Zr2Te (Cmcm), -1.5% biaxial strain in the (010) plane
functional: HSEsol+SOC
density of states N(E) averaged over approximately EF ± 0.2 eV: 0.416 states/eV per atom

VGe2 (I4/mmm)
functional: WC
density of states N(E) averaged over approximately EF ± 0.2 eV: 0.434 states/eV per atom
avg. Fermi velocity vF: 4.800 10⁵ m/s

monoclinic PdAuAg2Sn6 (P2, monoclinic)
functional: SCAN
density of states N(E) averaged over approximately EF ± 0.2 eV: 0.373 states/eV per atom

tetragonal YTi2BiO6 (I4mm, tetragonal)
functional: PBEsol
density of states N(E) averaged over approximately EF ± 0.2 eV: 0.311 states/eV per atom
spin polarization ratio near the Fermi energy: 59.49 %
largest atomic spin magnetic moment: 0.735 μB

tetragonal Ca2Ir4InSi3 (P-4m2, tetragonal)
functional: TPSS
density of states N(E) averaged over approximately EF ± 0.2 eV: 0.393 states/eV per atom

cubic MnCo2In (Fm-3m, cubic), on the lattice of MnCo2Al
functional: PBEsol+SOC
density of states N(E) averaged over approximately EF ± 0.2 eV: 0.582 states/eV per atom
largest atomic spin magnetic moment: 2.650 μB
maximum on-site orbital magnetic moment (absolute value): 0.019 μB

WPt2Co (Cmcm), at 6 GPa
functional: AM05
density of states N(E) averaged over approximately EF ± 0.2 eV: 0.921 states/eV per atom
spin polarization ratio near the Fermi energy: -24.84 %
largest atomic spin magnetic moment: 0.324 μB

tetragonal SrFe2Se4 (I4/m, tetragonal), +1.6% biaxial strain in the (001) plane
functional: PBEsol
density of states N(E) averaged over approximately EF ± 0.2 eV: 0.706 states/eV per atom
spin polarization ratio near the Fermi energy: -28.05 %
largest atomic spin magnetic moment: 0.539 μB
E_strained − E_unstrained: 2.543 meV per atom
average of the two in-plane principal stresses (tension taken as positive): 1.253 GPa

tetragonal Rh8Cu (I4/mmm, tetragonal)
functional: LDA
density of states N(E) averaged over approximately EF ± 0.2 eV: 1.706 states/eV per atom

CsCl-type PuTe
functional: vdW-DF-cx+SOC
density of states N(E) averaged over approximately EF ± 0.2 eV: 2.102 states/eV per atom
largest atomic spin magnetic moment: 5.178 μB
maximum on-site orbital magnetic moment (absolute value): 2.272 μB

Ta2CoAl4 (Cm)
functional: HSE12s
density of states N(E) averaged over approximately EF ± 0.2 eV: 0.226 states/eV per atom
spin polarization ratio near the Fermi energy: 13.52 %
largest atomic spin magnetic moment: 1.970 μB

Ba2Zn2Pb (C2/c)
functional: HSE06
density of states N(E) averaged over approximately EF ± 0.2 eV: 0.528 states/eV per atom

tetragonal MnPtRh2 (P4/mmm, tetragonal), at 2.5 GPa
functional: LDA+SOC
density of states N(E) averaged over approximately EF ± 0.2 eV: 1.250 states/eV per atom
largest atomic spin magnetic moment: 2.915 μB
maximum on-site orbital magnetic moment (absolute value): 0.062 μB

tetragonal SrAuAl2Ge (I4mm, tetragonal), at 1.5 GPa
functional: LDA (VWN)
density of states N(E) averaged over approximately EF ± 0.2 eV: 0.255 states/eV per atom

rhombohedral Ni2Se3 (R-3, rhombohedral), -1% biaxial strain in the (0001) plane
functional: optB86b-vdW
density of states N(E) averaged over approximately EF ± 0.2 eV: 0.613 states/eV per atom

LaNiRuSn2 (P4/nmm)
functional: r2SCAN-L
density of states N(E) averaged over approximately EF ± 0.2 eV: 0.569 states/eV per atom

cubic VWFe4 (F-43m, cubic)
functional: optB88-vdW
remark: doubtful
density of states N(E) averaged over approximately EF ± 0.2 eV: 1.477 states/eV per atom
spin polarization ratio near the Fermi energy: -10.89 %
largest atomic spin magnetic moment: 1.467 μB

hexagonal PuZn2 (P6/mmm, hexagonal)
functional: PBEsol
density of states N(E) averaged over approximately EF ± 0.2 eV: 1.665 states/eV per atom
avg. Fermi velocity vF: 1.478 10⁵ m/s
spin polarization ratio near the Fermi energy: 71.26 %
polycrystalline shear modulus in the Voigt-Reuss-Hill approximation: 50.52 GPa
E_Hill: 125.7 GPa
c11: 167.3 GPa

tetragonal RaFe2Bi2 (I4/mmm, tetragonal)
functional: MS-PBEl
density of states N(E) averaged over approximately EF ± 0.2 eV: 0.609 states/eV per atom
spin polarization ratio near the Fermi energy: -20.79 %
largest atomic spin magnetic moment: 2.697 μB

cubic SrVO3 (Pm-3m)
functional: rMS-RPBEl
density of states N(E) averaged over approximately EF ± 0.2 eV: 0.299 states/eV per atom
spin polarization ratio near the Fermi energy: 96.44 %
largest atomic spin magnetic moment: 1.037 μB

HfMn2As2 (I4/mmm), +1% biaxial strain in the (110) plane
functional: HSE06
remark: doubtful: the run may have ended in a false, metastable or unconverged electronic or spin state
density of states N(E) averaged over approximately EF ± 0.2 eV: 0.443 states/eV per atom
E_strained − E_unstrained: 1.402 meV per atom
average of the two in-plane principal stresses (tension taken as positive): 0.563 GPa

rhombohedral ordered Sn2.5Si0.5C2 (R3m, rhombohedral), at 8 GPa
functional: rev-vdW-DF2
remark: doubtful: the k-mesh, or the interpolation on it, may be too coarse
density of states N(E) averaged over approximately EF ± 0.2 eV: 0.361 states/eV per atom

orthorhombic Fe2Co3PdNi2 (Cmmm, orthorhombic)
functional: LDA
density of states N(E) averaged over approximately EF ± 0.2 eV: 0.874 states/eV per atom
spin polarization ratio near the Fermi energy: -47.71 %
polycrystalline shear modulus in the Voigt-Reuss-Hill approximation: 112.0 GPa
E_Hill: 292.2 GPa
largest atomic spin magnetic moment: 2.647 μB
magnetocrystalline anisotropy energy (MAE, easy axis positive): 0.004 meV per atom

monoclinic Sn2Si4GeC (Pm, monoclinic), at 3 GPa
functional: HSE06
density of states N(E) averaged over approximately EF ± 0.2 eV: 0.036 states/eV per atom

orthorhombic AgZn5 (Cmmm, orthorhombic), -2.25% uniaxial strain along [010], other dimensions held
functional: vdW-DF-cx
density of states N(E) averaged over approximately EF ± 0.2 eV: 0.290 states/eV per atom

orthorhombic Hf2Co2Zn (Immm, orthorhombic)
functional: LAK
density of states N(E) averaged over approximately EF ± 0.2 eV: 0.769 states/eV per atom

tetragonal Mo3Cr2 (P4/mmm, tetragonal), +2.4% uniaxial strain along [001]
functional: HSE06
density of states N(E) averaged over approximately EF ± 0.2 eV: 0.283 states/eV per atom

CrMnPt6 (P4/mmm)
functional: WC
density of states N(E) averaged over approximately EF ± 0.2 eV: 1.151 states/eV per atom
spin polarization ratio near the Fermi energy: 48.67 %
largest atomic spin magnetic moment: 3.873 μB

LiC12, two-dimensional structure
functional: GFN1-xTB (tight binding)
density of states N(E) averaged over approximately EF ± 0.2 eV: 0.116 states/eV per atom

tetragonal PuSbTe (P4/nmm, tetragonal)
functional: PBEsol
density of states N(E) averaged over approximately EF ± 0.2 eV: 2.258 states/eV per atom
spin polarization ratio near the Fermi energy: 89.15 %
largest atomic spin magnetic moment: 4.873 μB

TaMoNiAl (F-43m), +0.75% uniaxial strain along [001]
functional: r²SCAN
density of states N(E) averaged over approximately EF ± 0.2 eV: 0.346 states/eV per atom
avg. Fermi velocity vF: 2.204 10⁵ m/s
E_strained − E_unstrained: 0.523 meV per atom
uniaxial stress (+ tensile, − compressive): 1.582 GPa

monoclinic TaPdTe4 (Cm, monoclinic)
functional: HSE06
density of states N(E) averaged over approximately EF ± 0.2 eV: 0.431 states/eV per atom